DFT results

Q: What does r2SCAN meta-GGA give for the (001) surface plane of SrAuIn in Pnma (terminated by In over Au)?
A: The mean of the two principal surface stresses (tension positive) is 1.0 N/m.

Q: What does r2SCAN meta-GGA give for the (100) surface plane of Al$_{8}$Ge in I4/mmm (terminated by a half-occupied layer of Al$_{2}$Ge over 3 Al)?
A: The mean of the two principal surface stresses (tension positive) is 0.8 N/m.

Q: What does r2SCAN meta-GGA give for the (100) surface plane of PrNi$_{4}$Cd in F$\bar{4}$3m (terminated by a half-occupied layer of Cd over 2 Ni)?
A: The mean of the two principal surface stresses (tension positive) is 1.3 N/m.

Task: estimate the r2SCAN meta-GGA result for the (01-12) surface of Nb2Zn3Al in R-3m (ending in half a plane of Zn over Nb).
Answer: mean of the two principal surface stresses (tension positive) 2.3 N/m